- α-cristobalite SiO2(101) with 4.9 single silanols per nm², reaction O-Ru(EtCp)* + H2O + H2O → O-Ru(OH)* + EtCpH + H2O (co-reactant's ligand exchange; following O-H* + Ru(EtCp)(dmpd) → O-Ru(EtCp)* + Hdmpd; the grafted Ru is bonded to one O and one OH of the surface; dmpd = 2,4-dimethylpentadienyl), 1.63 nm² cell: ωB97M-V//r2SCAN+rVV10 (remark: r2SCAN+rVV10 missed its lab check on barriers; a lower path may exist; a spin crossing wasn't calculated; other bonds change too) overall energy barrier including desorption (largest rise from any state to a later one) 4.02 eV